1. ThCoSi2 in Cmcm, no. 63: r²SCAN crystal elongation from the Wulff construction 1.06, flatness of the equilibrium crystal habit 1.027, proportion of the equilibrium particle surface occupied by the dominant facet type 35 %, area-weighted mean surface energy from the Wulff construction 1.67 J/m^2, formation energy of a 5-nanometer particle -0.545 eV/atom, Wulff shape sphericity Ψ 0.96
2. EuGeBr(0001) slab in P-3m1, no. 164: r²SCAN+rVV10 E_surf 0.10 J/m^2